Compound, Symmetry, System, Functional, Remark, Calculated highest occupied to lowest unoccupied eigenvalue gap [eV]
ordered Hf0.5Ti0.5S2, Pc, "substitutional phosphorus impurity at the sulfur site (site 4 of 4), substitution level 1/16", DFT-PBEsol, "doubtful: the moment doesn't fit the electron count, so bands are partly filled on this k-mesh", 0.000